{"compound": "TiMoS₂Se₂", "space_group": "P6̄m2", "method": "GFN1-xTB (tight binding)", "remark": "doubtful: it relaxed to a cell whose proportions differ from the given one's by over 8%", "density of states within about 0.4 eV of the Fermi level [states/eV per atom]": 0.570}
{"compound": "PbCdTe2", "space_group": "R-3m", "system": "Bi substituting for Pb, 1 in 7", "method": "DFT-PBE", "density of states within about 0.4 eV of the Fermi level [states/eV per atom]": 0.155}
{"compound": "TiMn2", "space_group": "P63/mmc", "method": "DFT (LDA)", "density of states within about 0.4 eV of the Fermi level [states/eV per atom]": 1.286}
{"compound": "C16 Zr2Ni", "space_group": "I4/mcm", "method": "DFT (r2SCAN)", "density of states within about 0.4 eV of the Fermi level [states/eV per atom]": 1.072}